Task: estimate the PET-MAD-S 1.6 (machine-learned potential) result for triclinic Au₂MgSiSeTe₃ [P1, triclinic].
Answer: softest optical mode frequency at q = 0 (negative if unstable) 28.99 cm^-1

Q: What does rev-vdW-DF2 give for monoclinic HSbSe₂ [C2/m, monoclinic]?
A: The softest optical mode frequency at q = 0 (negative if unstable) is 42.90 cm^-1, the lowest photon energy hν with α ≥ 10 μm⁻¹ is 1.842 eV, the 589 nm reflectivity is 46.64 %, the n at 589 nm is 4.949, the absorption index k at 589 nm is 1.308 and the n at 193 nm is 0.844.

Q: What does MACE-MPA-0 (machine-learned potential) give for tetragonal MnCu₅P [P4/mmm, tetragonal]?
A: The softest optical mode frequency at q = 0 (negative if unstable) is 108.7 cm^-1.

Q: What does rVV10 give for triclinic C₅H₅BrNO₄Re [P-1, triclinic] (at 1 gigapascals)?
A: The softest optical mode frequency at q = 0 (negative if unstable) is 24.59 cm^-1.

Q: What does LDA give for LiAgPbN2 [P-4m2]?
A: The softest optical mode frequency at q = 0 (negative if unstable) is 31.48 cm^-1.

Task: estimate the SevenNet-0 (machine-learned potential) result for triclinic Cu₂SnSiH₁₂ [P-1, triclinic].
Answer: softest optical mode frequency at q = 0 (negative if unstable) 22.56 cm^-1

Q: What does PET-OMat-S (machine-learned potential) give for rhombohedral Ba₄Se₃ [R-3m, rhombohedral]?
A: The softest optical mode frequency at q = 0 (negative if unstable) is 31.63 cm^-1.

Q: What does MACE-MPA-0 (machine-learned potential) give for hexagonal Ir₂B₃ [P6₃/mmc, hexagonal] (remark: doubtful: it relaxed to a cell whose proportions differ from the given one's by over 8%)?
A: The softest optical mode frequency at q = 0 (negative if unstable) is 62.67 cm^-1.

Task: estimate the PBEsol result for rhombohedral Ag₃NbSe₃Te [R3m, rhombohedral].
Answer: softest optical mode frequency at q = 0 (negative if unstable) 41.88 cm^-1, lowest photon energy hν with α ≥ 10 μm⁻¹ 1.998 eV, 589 nm reflectivity 35.90 %, n at 589 nm 3.835, absorption index k at 589 nm 0.745 and n at 193 nm 2.117

Task: estimate the PET-OMat-S (machine-learned potential) result for orthorhombic Ni₅Cu₂ [Immm, orthorhombic].
Answer: softest optical mode frequency at q = 0 (negative if unstable) 84.81 cm^-1

Task: estimate the PET-OMat-S (machine-learned potential) result for orthorhombic YRu₂GaC [Cmcm, orthorhombic].
Answer: softest optical mode frequency at q = 0 (negative if unstable) 92.52 cm^-1

Q: What does PET-MAD-S 1.6 (machine-learned potential) give for orthorhombic Li₂HgSnS₂Se₂ [Fmm2, orthorhombic]?
A: The softest optical mode frequency at q = 0 (negative if unstable) is 45.45 cm^-1.

Task: estimate the PBEsol result for monoclinic NiFe₈Pt₃ [P2/m, monoclinic].
Answer: softest optical mode frequency at q = 0 (negative if unstable) 72.29 cm^-1

Q: What does MACE-MPA-0 (machine-learned potential) give for cubic TiTaFeRh [F-43m, cubic]?
A: The softest optical mode frequency at q = 0 (negative if unstable) is 127.5 cm^-1.

Task: estimate the HSE06 result for rhombohedral SrScS₂ [R-3m, rhombohedral].
Answer: softest optical mode frequency at q = 0 (negative if unstable) 145.5 cm^-1

Q: What does rVV10 give for triclinic C₂₅H₂₀BrNO₃ [P1, triclinic] (at 1.5 gigapascals)?
A: The softest optical mode frequency at q = 0 (negative if unstable) is 22.78 cm^-1.

Task: estimate the r2SCAN result for tetragonal Sc₅Co₄Si [P4/mmm, tetragonal].
Answer: softest optical mode frequency at q = 0 (negative if unstable) 75.04 cm^-1

Q: What does SevenNet-0 (machine-learned potential) give for rhombohedral Hg₃Pb₄S₃Se₄ [R3m, rhombohedral]?
A: The softest optical mode frequency at q = 0 (negative if unstable) is -38.60 cm^-1.

Q: What does PBEsol give for tetragonal Zr₃Ta₃In₂ [I4mm, tetragonal]?
A: The softest optical mode frequency at q = 0 (negative if unstable) is 78.06 cm^-1.

Task: estimate the MEAM (force field) result for hexagonal MnNi₅ [P-62m, hexagonal].
Answer: softest optical mode frequency at q = 0 (negative if unstable) 146.6 cm^-1

Q: What does PET-OMat-S (machine-learned potential) give for tetragonal Ta₇CrAu₄ [I4mm, tetragonal]?
A: The softest optical mode frequency at q = 0 (negative if unstable) is 49.85 cm^-1.

Q: What does BEEF-vdW give for monoclinic NaHSe (sodium hydroselenide) [P2₁/m, monoclinic]?
A: The softest optical mode frequency at q = 0 (negative if unstable) is 54.91 cm^-1.

Q: What does PBEsol give for Ba2ScNbO6 [Amm2] (-1.5% biaxial strain in the (010) plane)?
A: The softest optical mode frequency at q = 0 (negative if unstable) is 86.70 cm^-1.

Q: What does MACE-MPA-0 (machine-learned potential) give for tetragonal Ni₄Ag₅ [I4/mmm, tetragonal]?
A: The softest optical mode frequency at q = 0 (negative if unstable) is 61.13 cm^-1.

Q: What does SG4 give for SnGe2Si13 [P-42m]?
A: The softest optical mode frequency at q = 0 (negative if unstable) is 72.31 cm^-1.

Task: estimate the PBEsol result for cubic CsBaHgBi [F-43m, cubic].
Answer: softest optical mode frequency at q = 0 (negative if unstable) 32.64 cm^-1 and extraordinary minus ordinary refractive index 0.000

Task: estimate the rVV10 result for octafluoronaphthalene (C₁₀F₈).
Answer: softest optical mode frequency at q = 0 (negative if unstable) 22.48 cm^-1

Task: estimate the MACE-MPA-0 (machine-learned potential) result for rhombohedral Cd₃Y₂O₆ [R3m, rhombohedral].
Answer: softest optical mode frequency at q = 0 (negative if unstable) 34.59 cm^-1

Q: What does PET-OMAD-S (machine-learned potential) give for triclinic Cu₂In₂Se₂TeS [P1, triclinic]?
A: The softest optical mode frequency at q = 0 (negative if unstable) is 53.77 cm^-1.

Task: estimate the MACE-MPA-0 (machine-learned potential) result for Cu2CdSiS2Se2 [Fmm2].
Answer: softest optical mode frequency at q = 0 (negative if unstable) 47.36 cm^-1

Task: estimate the PET-OMat-S (machine-learned potential) result for orthorhombic Cu₄CdHgSn₂Se₄Te₄ [Amm2, orthorhombic].
Answer: softest optical mode frequency at q = 0 (negative if unstable) 29.09 cm^-1

Q: What does SevenNet-l3i5 (machine-learned potential) give for monoclinic Cu₂InAlO₄ [P2/m, monoclinic]?
A: The softest optical mode frequency at q = 0 (negative if unstable) is 31.05 cm^-1.